Formula  Space group  Method  Br quadrupolar coupling magnitude [MHz]  Maximum bromine nuclear quadrupole resonance (NQR) frequency [MHz]  Vzz(F) [×10²¹ V/m²]  Asymmetry parameter of the electric field gradient at F
C₁₅H₈BrCl₂FO  #7  r2SCAN+rVV10  578  290  27.9  0.19